Computed values

Within r2SCAN, ZnTiF6 (Fm-3m) ((001) biaxial strain, ε = -1.5%) is found to have a static permittivity of 8.
Within PBEsol, CaSn2O5 (C2/c) is found to have a static permittivity of 17.
Within PBEsol, ordered SrSe0.8Te0.2 (Immm) (+3.6% uniaxial deformation along [001]) is found to have a static permittivity of 12.
KGaGeSe2S2 (C2) was studied in PBEsol, where its static permittivity equals 8.
Within r2SCAN, InGaY2N4 (R3m) (+1.2% uniaxial strain along [11-20]) (remark: doubtful) is found to have a static permittivity of 13.
Within PBEsol, CsNaOsO4 (I-4) (remark: doubtful) is found to have a static permittivity of 5.
Within r2SCAN, AsNO (P32) (fixed PNO cell) is found to have a static permittivity of 9.
AgInSiSe4 (I-4) was studied in r2SCAN, where its static permittivity equals 10.
Sc3GaAlN5 (R3m) (-1.5% uniaxial deformation along [0001]) was studied in r2SCAN, where its static permittivity equals 11.
Within PBEsol, Mg3GeS4 (I-42m) is found to have a static permittivity of 10.
MgSeO4 (I-4) was studied in PBEsol, where its static permittivity equals 4.
Within PBEsol, LiYS2 (I41/amd) is found to have a static permittivity of 20.
YCuTeS (Cm) was studied in PBEsol (remark: doubtful), where its static permittivity equals 19.
InGa3S2Se4 (Cm) was studied in r2SCAN, where its static permittivity equals 8.
Within r2SCAN, LaCoH6 (R-3m) is found to have a static permittivity of 25.
Mg2Cd2STe3 (Pmm2) was studied in PBEsol (remark: doubtful), where its static permittivity equals 10.
Within PBEsol, CaMg2As2O8 (P-3) is found to have a static permittivity of 10.
Mg2CdZnO4 (I-42m) ((001) biaxial strain, ε = +0.8%) was studied in r2SCAN+D3(BJ), where its static permittivity equals 7.
Within PBEsol, BaSrW2O8 (I-4) is found to have a static permittivity of 9.
Within PBEsol, CdZn3SeTe3 (R3m) (at 4 GPa) (remark: doubtful) is found to have a static permittivity of 11.
MgAl2S4 (P-42m) was studied in r2SCAN+D3(BJ)-ATM, where its static permittivity equals 7.
delafossite AgAlO2 (R-3m) was studied in r2SCAN, where its static permittivity equals 10.
Within r2SCAN+D4, Cu2AlGaSe2Te2 (C2) (remark: doubtful) is found to have a static permittivity of 11.
Rb2CaPbO4 (P2/m) was studied in r2SCAN, where its static permittivity equals 13.